First-principles data

When MoO2(001) surface in Fd-3m (6.1 Å thick) is calculated with LDA+U (remark: doubtful: it includes the strain energy of another functional's geometry), the surface energy is 0.47 J/m².

When ordered Ge0.5Si0.5O2(100) surface in P-421m (4.3 Å thick) is calculated with GGA-PBEsol, the surface energy is 1.12 J/m².